First-principles data

formula; space group; experimental value; functional; remark; result
iron aluminum oxide (FeAl3O6); R-3c, #167; -; r²SCAN+U; -; "largest atomic moment 3.95 μB; magnetisation 0.00 T; lead of parallel spins over the best other order -7.6 meV per magnetic atom"
lanthanum copper iron oxide (La4Cu2Fe2O11); Pm, #6; -; r²SCAN+rVV10; -; "largest atomic moment 3.68 μB; magnetisation 0.00 T; lead of parallel spins over the best other order -49 meV per magnetic atom"
Fe3PdN; Pm-3m; -; r2SCAN meta-GGA; -; "largest atomic moment 2.70 μB; magnetisation 1.80 T; size of the spin polarisation at Fermi level 80 %; lead of parallel spins over the best other order 115 meV per magnetic atom"
As1 Cr1 Ni1 O5; C2/c, #15; -; r²SCAN+U; -; "largest atomic moment 2.44 μB; magnetisation 0.13 T; lead of parallel spins over the best other order -14 meV per magnetic atom"
manganese iron cobalt phosphide (Mn3FeCo4P4); Pm, #6; -; DFT (PBE); -; "largest atomic moment 2.67 μB; magnetisation 0.96 T; size of the spin polarisation at Fermi level 36 %; lead of parallel spins over the best other order 119 meV per magnetic atom"
WMnB; Pnma; -; r2SCAN meta-GGA; -; "largest atomic moment 1.92 μB; magnetisation 0.70 T; size of the spin polarisation at Fermi level 12 %; lead of parallel spins over the best other order 64 meV per magnetic atom"
EuO; Fm-3m; ordered moment = 6.9 μB (rock salt, for Eu), saturation magnetisation = 2.36 T (extrapolated to 0 K); DFT (PBE); -; "largest atomic moment 6.58 μB; magnetisation 2.50 T; size of the spin polarisation at Fermi level 83 %; lead of parallel spins over the best other order 18 meV per magnetic atom"
Cs2Ag2F5; P4/mmm; -; r2SCAN meta-GGA; the magnetic order is undecided; "largest atomic moment 0.19 μB; magnetisation 0.00 T; size of the spin polarisation at Fermi level 0.0 %; lead of parallel spins over the best other order -1 meV per magnetic atom"